crystal	symmetry	theory	remark	formation energy per atom [eV/atom]
WRuNi2	I-4m2	GAM	doubtful: it includes the strain energy of another functional's geometry	0.04
AgAu8Cu6	R-3	GGA-PBEsol	-	0.07
LaScO3	R3c	HSE	-	-3.72
La3InSn3	C2/m	r²SCAN	-	-0.82
BaSnGe	P2/c	PET-OMat-S (machine-learned potential)	-	-0.53
In4AlAsSb4	Imm2	vdW-DF2	doubtful: it includes the strain energy of another functional's geometry	-0.11
K2TaBr4I2	I4/mmm	r²SCAN	-	-1.43
HfCoSi	Pnma	r²SCAN	-	-0.80